DFT results

Task: estimate the r2SCAN result for AuSc6Se5 [C2/m].
Answer: ħω_p 2.25 eV, RMS Fermi velocity 3.51 ×10⁵ m/s, ρ·λ 35.6 ×10⁻¹⁶ Ω m², ħω_p,min 2.15 eV, Drude plasma energy (maximum over directions) 2.38 eV and ρ0λ along the best axis 31.6 ×10⁻¹⁶ Ω m²

Task: estimate the r2SCAN result for Eu2SnO4 [Pbam].
Answer: ħω_p 1.35 eV, RMS Fermi velocity 1.29 ×10⁵ m/s, ρ·λ 92.6 ×10⁻¹⁶ Ω m², ħω_p,min 1.12 eV, Drude plasma energy (maximum over directions) 1.63 eV and ρ0λ along the best axis 79.1 ×10⁻¹⁶ Ω m²